Simulation summary

Calculations on AlMo2N5 [No. 2] with r2SCAN yield a mean atomic volume of 13.9 Å³/atom.

Calculations on MnBe [No. 123] (non-spin-polarized) with r2SCAN yield a mean atomic volume of 9.3 Å³/atom.